DFT results

PBE0-D3(BJ)//ωB97X-D3(BJ) predicts that the gas-phase dissociation Rh(MeCp)(C2H4)2 → Rh(MeCp)(C2H4) + C2H4 (remark: not checked against measurements) has an energy required to break the bond at T = 0 K of 1.70 eV.
HSE06//r²SCAN+rVV10 gives the originally adsorbate-free (111) facet of bixbyite Y2O3 after an uptake of 3.1 HF per nm² (1.94 nm² surface cell) a modification-induced vacuum level shift, measured against the potential deep inside the slab of -0.77 eV.
RPBE//rev-vdW-DF2 gives surface decomposition of SiH2OCH3* to SiHOCH3* + H* on the Si termination of TaSi2(10-12) (remark: not checked against measurements; the surface itself rearranges) a Δ_rE for separately adsorbed species of -0.15 eV.
HSE06-D3(BJ)//r²SCAN+rVV10 predicts that the reaction O-H* + HfCp2Cl2 → O-Hf(C5H5)Cl2* + CpH (HfCp2Cl2 = dichlorobis(cyclopentadienyl)hafnium) at a full inhibitor layer of aniline (bound by aniline + OH* → C6H6N* + H2O; 4.2 per nm²) on non-crystalline HfO2 with 6.7 surface OH groups per square nanometer (1.19 nm² supercell) (remark: not checked against measurements; from a constrained structure, not a true saddle; one patch of a glass that a learned potential made) has an apparent barrier (transition state vs. separated reactants) of 5.07 eV, an E_a from the adsorbed state of 5.86 eV and a ΔE_TS = E_TS(with inhibitor) − E_TS(without inhibitor), best site on each surface of 5.90 eV.
B2GP-PLYP-D3(BJ)//ωB97X-D3(BJ) predicts that the gas-phase dissociative electron attachment e⁻ + C3H8 → iPr + H⁻ (parent molecule: propane) (remark: not checked against measurements) has a thermochemical onset at 0 K of 3.55 eV.
HISS predicts that Li on Zn's site in InGaZnO4 [P2/m] (with its cations ordered, net spin 2 μB at charge +1 and 1 μB at charge 0) (remark: such values missed their lab check) has a vertical transition energy for radiative electron capture, initial charge state +1 of 1.91 eV and a vertical optical transition energy for hole ionization at q = +1 of 2.14 eV.
HSE06 predicts that V_O with NH added, near the amorphous Al2O3/amorphous InGaZnO4 interface (distance from interface 1 into the amorphous Al2O3: 0.6 Å) (remark: one site in one model; shallow levels aren't counted; the passivant doesn't stay bonded at the defect) has a most stable defect charge state with the Fermi energy at the amorphous InGaZnO4 valence-band edge of 2 e and a q at E_F = E_CBM of amorphous InGaZnO4 of 0.00 e.
optB88-vdW//rev-vdW-DF2 predicts that a layer of adsorbed SiH on Mo/Si-terminated tetragonal MoSi2(110) (surface cell area 1.25 nm²) (remark: not checked against measurements; at best metastable in rev-vdW-DF2) has an E_form per adsorbate (mean, 11.2 nm⁻², reference states SiH4(g), H2(g)) of -0.44 eV.
r²SCAN+rVV10 gives a neutral Mg atom on Ga's site in 2×2-reconstructed GaN(0001) surface with N adatoms and H coverage (1.05 nm² surface cell) (remark: this method missed its lab check; the dopant has lost some of that site's bonds; the polar slab has an unscreened field) a segregation energy from the fifth atomic layer to the top atomic layer (a site that bears an adatom) (negative if favourable) of -0.83 eV.
ωB97X-D3(BJ) predicts that gaseous RhH(chd)⁻ (doublet, anion of: (1,3-cyclohexadiene)hydridorhodium) has a net Hirshfeld charge on the Rh atom of -0.01 e, a net Hirshfeld charge on the single-atom hydrogen ligand of the central rhodium of -0.27 e, a Hirshfeld charge on the 1,3-cyclohexadiene ligand of -0.72 e, a Hirshfeld spin population on the Rh atom of 0.83, a Hirshfeld spin density on the terminal H of the central Rh atom of 0.01 and a Hirshfeld spin population on the 1,3-cyclohexadiene ligand of 0.15.
PBE0-D3(BJ)//ωB97X-D3(BJ) gives gaseous CF3CF=CHF (name: (Z)-1,2,3,3,3-pentafluoropropene) (remark: not checked against measurements; the ion is twisted about the double bond; the ion is at best metastable) an anion vertical detachment energy of 1.61 eV.
PBE0-D3(BJ)//ωB97X-D3(BJ) gives the gas-phase dissociative electron attachment e⁻ + InMe2(OtBu) → InMe(OtBu)⁻ + CH3 (remark: not checked against measurements) a thermochemical onset at 0 K of 0.85 eV.
r²SCAN ΔSCF gives a Ge dopant on a Si site adjacent to a C dopant on an O site in alpha-quartz SiO2 [P3_221] (charge -2, atom: C with 2 Si at 1.75 to 1.79 Å and 1 Ge at 1.81 Å, part of the defect) (remark: such values missed their lab check) a C 1s BE shift referenced to the carbon-on-silicon defect with charge 0 of -11.87 eV, an initial-state C 1s binding-energy shift with respect to the C_Si defect with charge 0 of -10.57 eV and a final-state component of the C 1s CLS (vs. C_Si with q = 0) of -1.30 eV.
ωB97X-D3(BJ) predicts that gaseous Rh(hfac)(C2H4) (name: (ethylene)(hexafluoroacetylacetonato)rhodium) has a zero-point energy of 3.346 eV.
HSE06 gives substitutional Y in Si (charge 0, spin 1/2, about C1 symmetry, nucleus: Si with 4 Si at 2.34 to 2.36 Å, 5.27 Å from the atom with the most spin) (remark: sensitive to the k-mesh) a Voronoi spin population of the atom of 0.028 electrons, a s-projected spin magnetization within the atom's PAW sphere of 0.003 electrons and a l = 1 component of the spin population in the atom's PAW sphere of 0.012 electrons.
r²SCAN+rVV10//rev-vdW-DF2 gives H2 adsorbed on Ru(0001) precovered with 1.3 dmbd per nm² (1.59 nm² cell, dmbd: 2,3-dimethylbutadiene) (remark: the same calculation in rev-vdW-DF2 missed its lab check on clean surfaces; it may split as it lands; the clean surface's cell may differ in width) an adsorption energy difference from the bare surface (positive if weaker) of 0.06 eV.
CCSD(T)//ωB97X-D3(BJ) predicts that the gas-phase dissociative electron attachment e⁻ + SiMe(NH2)2 → Si(NH2)2 + CH3⁻ (remark: not checked against measurements) has a thermochemical onset at 0 K of 1.54 eV.
PBEsol on HSE06 geometries gives Na on Ga's site in beta-Ga2O3 [C2/m] (charge -1, spin 1/2, on the Ga site with 6 O at a mean 2.00 Å, about C1 symmetry, nucleus: Na with 6 O at 2.11 to 2.28 Å, part of the defect, 2.28 Å from the atom with the most spin) an e²qQ/h for ²³Na of 2.94 MHz and a Voronoi spin population of the atom of 0.001 electrons.
r²SCAN+rVV10 predicts that O-deficient, Lu-doped monoclinic ZrO2 (P21/c), 6.25% of cation sites holding Lu and 1.56% of O sites empty for charge neutrality (polar-phase (001) in-plane lattice, ε_∥ = -2%, this phase in its lowest-energy epitaxial orientation, single quasirandom Zr30Lu2O63 supercell) (remark: not checked against measurements) has a smallest of the three pseudocubic lattice parameters of 4.970 Å, a pseudocubic lattice parameter b_pc, with a_pc ≤ b_pc ≤ c_pc of 5.169 Å and a maximum pseudocubic lattice parameter of 5.376 Å.
scalar-relativistic Hartree-Fock gives an isolated pair of neutral F and Zn atoms (lowest electronic state found, relative to the separate atoms) (remark: not checked against measurements) a pair potential V(r) at r = 0.15 Å of 9157.4 eV, a pair potential V(r) at r = 0.2 Å of 5200.7 eV, a pair potential V(r) at r = 0.25 Å of 3274.9 eV, a pair potential V(r) at r = 0.3 Å of 2213.2 eV, a pair potential V(r) at r = 0.35 Å of 1491.9 eV and a pair potential V(r) at r = 0.4 Å of 1022.2 eV.
PBE0-D3(BJ)//ωB97X-D3(BJ) predicts that the gas-phase EI fragmentation pathway CF3CH2CH3 + e⁻ → CH3CHCF3 + H⁺ + 2e⁻ (parent molecule: 1,1,1-trifluoropropane) has a thermochemical onset at 0 K of 17.74 eV.
harmonic transition-state theory on RPBE//rev-vdW-DF2 predicts that dissociation of adsorbed AlH(CH3)2Br into adsorbed AlH(CH3)2 and an adsorbed Br atom on Al-terminated γ-TiAl(110) (remark: a bond is so stretched that an adsorbate may be little more than its pieces; the barrier may be far too high, as the path may not begin at the reactant's lowest pose; an earlier saddle may be higher) has a base-10 logarithm of the forward reaction rate constant in s⁻¹ at 200 °C of 8.8, a base-10 logarithm of the forward reaction rate constant in s⁻¹ at 300 °C of 9.6 and a base-10 logarithm of the forward reaction rate constant in s⁻¹ at 400 °C of 10.1.
Measurements on Mo (Im-3m) find a mean surface energy of 2.6 J/m². RPBE on rescaled PBEsol geometries predicts that the (1 1 0) face of cubic Mo [Im-3m] (non-reconstructed) (remark: not checked against measurements) has a surface energy σ of 2.64 J m-2.
PBEsol gives w-GaN:Sc with Sc at 25% of cation sites ((0001) film, 0% epitaxial strain, one Ga36Sc12N48 SQS supercell, single-domain state) (remark: the same calculation in r2SCAN+rVV10 missed its lab check) a d33,f along the film normal of 5.77 pm/V.
r²SCAN on r²SCAN+rVV10 geometries predicts that a Si atom (in CH3Cl2Si; bonded to C and 2 Cl, and to Ir of the surface) of reacted SiMeCl3 (split into CH3Cl2Si (on Ir) and Cl (on Ir)) on bare Ir(111) (coverage 0.98 per nm²) (remark: other products may be lower) has a Si Bader charge (ground state) of 2.46 e, a net Bader charge of the core-ionized silicon atom, core-hole charge included of 1.42 e and an extra electrons in the adsorbate's Bader volumes with the core hole relative to the ground state (overestimate of charge transfer) of 1.25.
DD-RSH-CAM gives interstitial Zn in 2H-MoS2 [P63/mmc] a nearest-neighbor Zn-S distance (charge state 0) of 2.46 Å.
ωB97M-V/SMD//B3LYP-D4 predicts that the H2SO4-assisted Si(NHSiH3)2F-NHSiH3 + H2O reaction (aqueous Si–N cleavage, silicon nitride cluster model) (associative reaction path, 1 M etchant as a preformed complex, 3 added explicit waters) (remark: this method missed its lab check; the change with temperature is unreliable; ωB97M-V's Si-N barriers are far below those from measured etch rates) has a maximum Gibbs energy rise from the reactants or any on- or off-path minimum to a later transition state at 80 °C of 70.9 kJ/mol, a log10 of the reaction rate per bond in 1/s from the Eyring equation at 80 °C with the preassociated etchant complex at 1 M of 2.4, a maximum Gibbs energy rise from the reactants or any on- or off-path minimum to a later transition state at 160 °C of 73.8 kJ/mol and a log10 of the reaction rate per bond in 1/s from the Eyring equation at 160 °C with the preassociated etchant complex at 1 M of 4.1.
r²SCAN+rVV10 predicts that the reaction Hf(NMe2)4 → C8H23HfN4* + H* (by C-H scission; Hf(NMe2)4 = tetrakis(dimethylamido)hafnium) at a full inhibitor layer of isopropanol (bound by iPrOH → C3H7O* + ½ H2; 4.0 per nm²), less one molecule per cell, on bare W(110) slab (1.48 nm² supercell) (remark: not checked against measurements; from a constrained structure, not a true saddle) has an apparent barrier (transition state vs. separated reactants) of 0.21 eV, an E_a from the adsorbed state of 0.93 eV and a ΔE_TS = E_TS(with inhibitor) − E_TS(without inhibitor), best site on each surface of 3.82 eV.
ωB97X-D3(BJ) predicts that the formation of PtCl(CO)2 and SiH3Cl from PtCl2(CO)2 and SiH3 via gas-phase abstraction has a net atomic charge of Pt in the first product by Hirshfeld partitioning of 0.23 e, a Si-Cl bond length in the second product (bond formed by the reaction) of 2.05 Å, a Mayer bond order between the newly bonded Si and Cl atoms in the second product of 1.13 and a Si Hirshfeld charge (product 2) of 0.34 e.
r²SCAN+rVV10//rev-vdW-DF2 gives the reaction Ni(iPr-amd)2(g) + 4 SiH3Cl(g) → NiSi2(s) + 2 CH3CH(CH3)NCCH2(g) + 2 SiCl2(g) + 2 CH3CN(g) + C2H2(g) + 10 H2(g) (iPr-amd: N,N'-diisopropylacetamidinate) (remark: this method missed its lab check, putting depositions too far uphill) a reaction energy (electronic) of 11.42 eV, a free energy of reaction, ΔG_r, at 200 °C and a partial pressure of 1 bar for each gas of 1.73 eV, a free energy of reaction, ΔG_r, at 300 °C and a partial pressure of 1 bar for each gas of 0.04 eV and a free energy of reaction, ΔG_r, at 400 °C and a partial pressure of 1 bar for each gas of -1.66 eV.
PBE0-D3(BJ)/SMD//B3LYP-D4 with no outer waters predicts that the aqueous conversion of [Fe(C3H4N2)(H2O)5]²⁺ (octahedral, quintet, ligand bound by 1 ring N, protonated at ring N) to [Fe(C3H4N2)(H2O)4]²⁺ (trigonal bipyramidal, quintet, ligand bound by 1 ring N, protonated at ring N) (balanced by liquid water; ligand, in any protonation state: pyrazole) (remark: not checked against measurements) has a ΔG°(25 °C) of 10.3 kJ/mol.
r2SCAN gives InAs (F-43m) with C on 1.56% of the As sites (2.8×10²⁰ cm⁻³) (periodic array of neutral dopants, at the undoped r2SCAN+rVV10 lattice, no spin-orbit coupling) (remark: not checked against measurements) a ratio of doped to pristine band group velocity at the Fermi level, with supercell folding corrected for of 0.98, a fraction of spectral weight remaining in the unfolded band at the Fermi surface (FS) of 99 %, a fraction of the band's weight on carbon at the Fermi surface of 1.1 % and a wavefunction weight of the undoped band on the replaced atom at k_F of 1.2 %.